Ga4Ir4Sr3 in I-43m, cubic, dilute Si impurity | r2SCAN (remark: it replaces Ga) | heat of solution at saturation 0.26 eV | change of volume -4.1 Å³ per solute atom
Co2Si in Pnma, orthorhombic, dilute Sb impurity | r2SCAN (remark: it replaces Si) | heat of solution at saturation 1.59 eV | change of volume 9.4 Å³ per solute atom
PdTa in P4/nmm, tetragonal, dilute Ba impurity | r2SCAN (remark: it replaces Ta) | heat of solution at saturation 4.52 eV | change of volume 13.3 Å³ per solute atom
In4Sr in I4/mmm, tetragonal, dilute Mn impurity | r2SCAN | heat of solution at saturation 0.27 eV
Hf2Ag in I4/mmm, dilute Cu solute | r2SCAN (remark: it replaces Ag) | heat of solution at saturation 0.20 eV | change of volume -5.2 Å³ per solute atom
Ru2Si2Th in I4/mmm, tetragonal, dilute B_Si defect | r2SCAN | heat of solution at saturation 0.61 eV | change of volume -5.0 Å³ per solute atom
Sb4Te3 in R-3m, rhombohedral, dilute S impurity | r2SCAN+rVV10 (remark: it replaces Te) | heat of solution at saturation 0.30 eV | change of volume -8.8 Å³ per solute atom
beta-NV2 in P-31m, trigonal, dilute O_N defect | r2SCAN | heat of solution at saturation 0.49 eV | change of volume 0.4 Å³ per solute atom
Nb3Cr3N in Fd-3m, dilute Si solute | r2SCAN (remark: it replaces Cr) | heat of solution at saturation -0.19 eV | change of volume -2.0 Å³ per solute atom
orthorhombic PtSi in Pnma, dilute Ge solute | r2SCAN (remark: it replaces Si) | heat of solution at saturation 0.09 eV | change of volume 2.2 Å³ per solute atom
Ti3P-type Nb3Si in P42/n, tetragonal, dilute Ba impurity | r2SCAN (remark: it replaces Nb) | heat of solution at saturation 4.88 eV | change of volume 12.1 Å³ per solute atom